Computed values

Ir4Pt5 (space group I4/mmm), neutral Pt vacancy (next to 4 Ir and 8 Pt), 27-atom cell; r2SCAN+D3(BJ); average DOS within approximately ±0.4 eV of the Fermi level 1.236 states/eV per atom
IrCo (space group P$\bar{6}$m2, #187), (11$\bar{2}$0) face, 6.6 Å film; HSE (remark: doubtful); WF 4.5 eV
L21 HfNi$_{2}$Sn; HISS; calculated bandgap energy 0.0 eV; vs measured: band gap = 0 eV (Heusler, a metal, no gap)
MgZnO2 (space group Pmma), (100) surface, 6.4 Å film; MACE-MPA-0 (machine-learned potential); specific surface energy 0.7 J/m2
CdO (space group P6$_{3}$/mmc, #194), (0001) face, 9.5 Å film; TASK; ionization energy 5.0 eV
InGa5TeSe5, neutral Ga vacancy (site 4 of 5) in a sheet, 36-atom cell, from the pure elements; LDA (remark: doubtful: it includes the strain energy of another functional's geometry); formation energy E$_{f}$ 3.2 eV
RhPt4 (space group R-3m); GGA-PBEsol; elastic stiffness coefficient c$_{33}$ 422.2 GPa; elastic stiffness coefficient c$_{44}$ 74.63 GPa; isotropic Poisson ratio (VRH) 0.367; polycrystalline longitudinal sound velocity 4.497 km s⁻¹; S-wave velocity of the polycrystalline material 2.062 km s⁻¹; Θ$_{D}$ (elastic) 282.1 K
Hf$_{3}$Ti$_{4}$TaN$_{8}$ (space group R$\bar{3}$m, #166), neutral titanium monovacancy (site 2 of 2), 32-atom cell; r²SCAN; average DOS within approximately ±0.4 eV of the Fermi level 0.336 states/eV per atom
tetragonal SrCuO$_{2}$, fluorine incorporated on the oxygen sublattice, 1 in 16; r²SCAN; lattice constant a 3.931 Å; lattice parameter c 3.433 Å; mean distance between the dopant and its 2 nearest neighbours 2.079 Å; volumetric strain based on volume per atom 0.819 %
Ti$_{2}$Ru$_{3}$IrAl$_{2}$ (space group P4/mmm, #123), neutral antisite ruthenium on the titanium sublattice, 32-atom cell; GGA-PBEsol; average DOS within approximately ±0.4 eV of the Fermi level 0.388 states/eV per atom
VW$_{4}$Si$_{10}$ (space group Fmmm, #69), (010) face, 7.8 Å film; r2SCAN+SOC; average DOS within approximately ±0.2 eV of the Fermi level 0.580 states/eV per atom
ordered Sr$_{2}$Al$_{0.5}$Ga$_{2.5}$ (space group Amm2, #38); r²SCAN; Θ$_{D}$ (elastic) 279.8 K